| compound | case | functional | result |
|---|---|---|---|
| product complex (PC) for the ligand exchange Co(CH₂CHCH₂)(CO)₃(g) + Al(C₂H₅)₃(g) → Co(C₂H₅)(CO)₃(g) + Al(CH₂CHCH₂)(C₂H₅)₂(g) | singlet state | ωB97X-D3(BJ) | Al–C distance (bond formed in the reaction) 2.27 angstrom; Mayer bond index of the Al-C bond that the reaction creates 0.92 |
| the transition state of the gas-phase protolysis Al(C2H5)2(OH) + H2O → Al(C2H5)(OH)2 + C2H6 | singlet path | ωB97X-D3(BJ) | bond-breaking Al···C distance 2.11 angstrom; Mayer bond order (MBO) of the Al–C bond being broken 0.68; bond-breaking H···O distance 1.18 angstrom; Mayer bond order (MBO) of the H–O bond being broken 0.54; distance between the Al and O atoms of the bond being made 1.89 angstrom; Mayer bond index for the forming Al-O bond 0.64 |
| the product complex of the gas-phase silylation Al(CH3)2Cl + Si2Cl6 → Al(SiCl3)(CH3)Cl + SiCl3CH3 | singlet | ωB97X-D3(BJ) | aluminum–carbon distance for the bond that the reaction cleaves 4.47 angstrom; bond order (Mayer) of the Al–C bond broken on going from reactants to products 0.00; length of the Si-Si bond cleaved in the reaction 4.56 angstrom; MBO(Si–Si), bond broken by the reaction 0.00; Al–Si distance (bond formed in the reaction) 2.43 angstrom; Mayer bond index of the Al-Si bond that the reaction creates 0.83 |
| intermediate of the gas-phase ligand exchange AlH(CH3)2 + Al(N(CH3)2)3 → AlH(N(CH3)2)(CH3) + Al(N(CH3)2)2(CH3) | total spin 0, having both the existing and the new bonds | ωB97X-D3(BJ) | Al–C distance (bond formed in the reaction) 2.12 angstrom; Mayer bond index of the Al-C bond that the reaction creates 0.69 |